DFT results

| crystal | space group | theory | result |
|---|---|---|---|
| hexagonal Cd2Pd3Na3 | P-62m, no. 189 | r²SCAN | per-atom electron population of the occupied Pd(4d) states 9.7; occupied Pd 4d band centre relative to EF -2.32 eV; per-atom electron population of the occupied Cd(4d) states 10; occupied Cd 4d band centre relative to EF -8.91 eV |
| orthorhombic SbOF3 | Imma, no. 74 | r2SCAN+rVV10 | per-atom electron population of the occupied F(2p) states 5.5; occupied F 2p band centre relative to the VBM -3.29 eV |
| triclinic Al2La13 | P-1, no. 2 | r²SCAN | per-atom electron population of the occupied La(5d) states 2.3; occupied La 5d band centre relative to EF -1.01 eV; per-atom electron population of the occupied La(4f) states 0.1; occupied La 4f band centre relative to EF -0.67 eV; per-atom electron population of the occupied Al(3p) states 2.0; occupied Al 3p band centre relative to EF -1.40 eV |
| monoclinic AlGa3Ag2 | C2/m, no. 12 | r²SCAN | per-atom electron population of the occupied Al(3p) states 2.1; occupied Al 3p band centre relative to EF -4.45 eV |
| tetragonal IrHf2B2 | P4/mbm, no. 127 | r²SCAN | per-atom electron population of the occupied Hf(5d) states 3.0; occupied Hf 5d band centre relative to EF -3.53 eV; per-atom electron population of the occupied Ir(5d) states 7.7; occupied Ir 5d band centre relative to EF -3.87 eV; per-atom electron population of the occupied B(2p) states 2.6; occupied B 2p band centre relative to EF -3.85 eV |
| orthorhombic PtSrAs2 | Cmcm, no. 63 | r²SCAN | per-atom electron population of the occupied Pt(5d) states 8.9; occupied Pt 5d band centre relative to EF -3.92 eV; per-atom electron population of the occupied As(4s) states 1.8; occupied As 4s band centre relative to EF -11.25 eV; per-atom electron population of the occupied As(4p) states 3.8; occupied As 4p band centre relative to EF -3.63 eV |
| orthorhombic Sn2K2RbBr7 | Imm2, no. 44 | r2SCAN+rVV10 | per-atom electron population of the occupied Sn(5p) states 1.6; per-atom electron population of the occupied Br(4p) states 5.5; occupied Br 4p band centre relative to the VBM -2.38 eV |
| monoclinic Sn2Zn2NaK3 | Pm, no. 6 | r²SCAN | per-atom electron population of the occupied K(3p) states 6.0; occupied K 3p band centre relative to the VBM -15.22 eV; per-atom electron population of the occupied Zn(3d) states 10; occupied Zn 3d band centre relative to the VBM -7.27 eV; per-atom electron population of the occupied Sn(5s) states 1.7; occupied Sn 5s band centre relative to the VBM -6.64 eV |
| C10H10BCl3CuF4N2S2 | P-1 | r2SCAN+rVV10 | per-atom electron population of the occupied N(2p) states 3.3; occupied N 2p band centre relative to the VBM -6.99 eV; per-atom electron population of the occupied H(1s) states 0.6; occupied H 1s band centre relative to the VBM -6.82 eV; per-atom electron population of the occupied Cu(3d) states 9.4; occupied Cu 3d band centre relative to the VBM -1.96 eV |
| Mg5Ga2Bi | I4/mcm | r²SCAN | per-atom electron population of the occupied Ga(4s) states 1.6; occupied Ga 4s band centre relative to EF -6.43 eV; per-atom electron population of the occupied Ga(4p) states 3.5; occupied Ga 4p band centre relative to EF -2.66 eV; per-atom electron population of the occupied Bi(6s) states 1.9; occupied Bi 6s band centre relative to EF -11.54 eV |
| Fe2Co5Si | Pbam | r²SCAN | per-atom electron population of the occupied Fe(3d) states 6.7; occupied Fe 3d band centre relative to EF -3.22 eV; per-atom electron population of the occupied Co(3d) states 7.8; occupied Co 3d band centre relative to EF -2.48 eV; per-atom electron population of the occupied Si(3p) states 3.2; occupied Si 3p band centre relative to EF -4.90 eV |
| monoclinic Ta4RuCo2Se12 | C2/m, no. 12 | r2SCAN+rVV10 | per-atom electron population of the occupied Co(3d) states 7.8; occupied Co 3d band centre relative to EF -1.92 eV; per-atom electron population of the occupied Ru(4d) states 6.9; occupied Ru 4d band centre relative to EF -2.42 eV; per-atom electron population of the occupied Ta(5d) states 3.9; per-atom electron population of the occupied Se(4p) states 4.3 |
| Sr6N2Po3 | I4/mmm | r2SCAN+rVV10 | per-atom electron population of the occupied N(2p) states 4.9; occupied N 2p band centre relative to the VBM -0.68 eV; per-atom electron population of the occupied Po(6p) states 5.3; occupied Po 6p band centre relative to the VBM -2.56 eV |
| Cr5Si3B | P63/mcm | r²SCAN | per-atom electron population of the occupied Cr(3d) states 5.3; occupied Cr 3d band centre relative to EF -2.57 eV; per-atom electron population of the occupied Si(3p) states 2.8; occupied Si 3p band centre relative to EF -4.54 eV; per-atom electron population of the occupied B(2p) states 2.4; occupied B 2p band centre relative to EF -4.62 eV |
| La4As2Cl3 | P-3m1 | r2SCAN+rVV10 | per-atom electron population of the occupied As(4p) states 3.7; occupied As 4p band centre relative to EF -2.86 eV; per-atom electron population of the occupied Cl(3p) states 5.3; occupied Cl 3p band centre relative to EF -5.99 eV |
| cubic Ir7Nb | Fm-3m, no. 225 | r²SCAN | per-atom electron population of the occupied Nb(4d) states 4.1; occupied Nb 4d band centre relative to EF -3.92 eV; per-atom electron population of the occupied Ir(5d) states 7.8; occupied Ir 5d band centre relative to EF -3.84 eV |